First-principles data

cubic BAs, molybdenum in an interstitial position, charge state q = 0 by GGA-PBEsol (remark: from a small supercell, whose images affect the defect strongly; the force constants are rough) -> Mo–B bond-stretching force constant (4 nearest B neighbours) 6.5 eV/Å², Mo–As bond-stretching force constant (6 nearest As neighbours) 8.8 eV/Å²